* cubic Ir (space group Fm-3m, no. 225), freestanding (111) thin film (t = 0.67 nm), 3 atomic layers, with 7.8 H atoms/nm² adsorbed in an ordered layer on the top face, 300 K, current along [10-1]: PBEsol + non-self-consistent spin-orbit coupling on rescaled r2SCAN geometries (remark: not checked against measurements) ballistic conductance per unit width 12.0 G₀/nm, ballistic electrical conductance divided by cross-section area 1.40 ×10¹⁵ S/m², ballistic conductance per unit area normalised by its bulk value 0.720, conductivity normalised by its bulk value at the same constant τ 0.493, ballistic conductance ratio G/G_clean (same crystallographic direction) 0.691